Simulation summary

MEAM (force field) predicts that tetragonal Mn2FeCo (100) [#119] (t_film = 6.9 Å) has a surface energy of 1.88 J/m2.
r2SCAN+D3(BJ) predicts that trigonal CsNaPH (11-20) [#156] (t_film = 15.2 Å) has a surface energy of 0.44 J/m2.
r2SCAN+SOC predicts that rhombohedral Sc4RuZnGa2 (10-10) [#166] (t_film = 4.0 Å) (remark: doubtful: it includes the strain energy of another functional's geometry) has a surface energy of 1.59 J/m2.
PBEsol gives the (110) surface of ZrRuCoGa [F-43m] (10.8 Å film) a surface energy of 2.20 J/m2.
HSE06 gives the (11-20) surface of BaSrPt2Ga2 [P-3m1] (8.7 Å film) (remark: doubtful: it includes the strain energy of another functional's geometry) a surface energy of 0.76 J/m2.
vdW-DF predicts that orthorhombic Ir2Pt (001) [#63] (t_film = 9.6 Å) (remark: doubtful: it includes the strain energy of another functional's geometry) has a surface energy of 2.45 J/m2.
SevenNet-0 (machine-learned potential) gives tetragonal Mn8Co (110) [#139] (t_film = 10.4 Å) a surface energy of 2.21 J/m2.
PBEsol predicts that orthorhombic K2PtAs2 (100) [#63] (t_film = 6.3 Å) has a surface energy of 0.20 J/m2.
r2SCAN+D3(BJ) predicts that the (100) surface of Mg2Zn3S4Se [I-4m2] (7.8 Å film) (remark: doubtful: it includes the strain energy of another functional's geometry) has a surface energy of 0.68 J/m2.
PET-OMat-S (machine-learned potential) predicts that orthorhombic BeZnS2 (010) [#31] (t_film = 21.7 Å) has a surface energy of 0.47 J/m2.
MACE-MPA-0 (machine-learned potential) predicts that cubic Sc6Sn2O (111) [#225] (t_film = 15.3 Å) has a surface energy of 1.09 J/m2.
rev-vdW-DF2 gives tetragonal Zr2Rh2Au (100) [#127] (t_film = 3.7 Å) (remark: doubtful: it includes the strain energy of another functional's geometry) a surface energy of 2.01 J/m2.
r2SCAN+rVV10 gives the (100) surface of WMo2Co2 [I4mm] (10.8 Å film) (remark: doubtful: it includes the strain energy of another functional's geometry) a surface energy of 3.56 J/m2.
HSE06 predicts that hexagonal Ag3Zn3In (0001) [#176] (t_film = 7.0 Å) (remark: doubtful: it includes the strain energy of another functional's geometry) has a surface energy of 0.69 J/m2.
PET-OMat-S (machine-learned potential) gives CrB-type HfAl (110) [#63] (t_film = 9.3 Å) a surface energy of 1.94 J/m2.
PBEsol predicts that trigonal In2GaN3 (10-10) [#164] (t_film = 8.3 Å) has a surface energy of 1.94 J/m2.